Q: What does PBEsol on HSE06 geometries give for the Ca_Al–Hf_Al complex in 2H-aluminium nitride (charge -1, spin 1/2, about C1 symmetry, nucleus: Al with 4 N at 1.80 to 1.91 Å, 5.44 Å from the atom with the most spin) (remark: the isotropic part lacks core polarization)?
A: The a_iso(²⁷Al) is 36.7 MHz and the ²⁷Al anisotropic hyperfine constant b (A∥ = a + 2b) is 0.96 MHz.